How well do first-principles methods describe LaOs2 (P63/mmc)?

Lattice constant c: calculated: rVV10 9.383 Å; optB86b-vdW 9.224 Å; DFT (PBE) 9.281 Å; HSE06+D3 9.211 Å; AM05 9.136 Å; DFT (r2SCAN) 9.321 Å; DFT-LDA 9.106 Å; DFT (PBEsol) 9.154 Å; rev-vdW-DF2 9.231 Å; PBE0 9.413 Å; hybrid DFT (HSE06) 9.372 Å; optB88-vdW 9.309 Å; vdW-DF2 9.61 Å; B3LYP 9.576 Å | measured: 9.083 Å (MgZn2 type (C14))
Band gap: calculated: DFT (r2SCAN) 0.00 eV | measured: 0 eV (C14, a metal, no gap)
Lattice constant a: calculated: SCAN 5.301 Å; optB86b-vdW 5.347 Å; PBE0 5.288 Å; DFT (r2SCAN) 5.341 Å; PBE+D3 5.339 Å; r²SCANh 5.312 Å; revPBE 5.399 Å; DFT (PBE) 5.375 Å; revPBE+D3 5.324 Å; DFT-LDA 5.282 Å; hybrid DFT (HSE06) 5.294 Å; LAK 5.439 Å; DFT (PBEsol) 5.313 Å; optB88-vdW 5.377 Å | measured: 5.419 Å (MgZn2 type (C14))